DFT results

With r2SCAN+rVV10, we obtain for Ca2Si3O8 (space group C2/m) a magnetic moment of 0.0 Bohr magnetons per atom.
Calculations on the barium strontium uranium oxide Ba2SrUO6 (space group Fm-3m, cubic) with DFT-r2SCAN yield a magnetic moment of 0.0 Bohr magnetons per atom.
With rev-vdW-DF2, we obtain for IrSbS (space group Pca21, orthorhombic) a magnetic moment of 0.0 Bohr magnetons per atom.
Calculations on Ca3Al2N4 (space group C2/c) with DFT-HSE06 yield a magnetic moment of 0.0 Bohr magnetons per atom.
Calculations on filled skutterudite Co4SnSb12 with DFT-r2SCAN yield a magnetic moment of 0.0 Bohr magnetons per atom.
With r2SCAN+D4, we obtain for AuAsS (space group Pca21, orthorhombic) a magnetic moment of 0.0 Bohr magnetons per atom.
With DFT-r2SCAN, we obtain for the calcium lanthanum telluride Ca4LaTe5 (space group I4/m, tetragonal) a magnetic moment of 0.0 Bohr magnetons per atom.
Calculations on intermetallic Sc4Ir2Pd (space group R-3m, rhombohedral) with DFT-r2SCAN yield a magnetic moment of 0.0 Bohr magnetons per atom.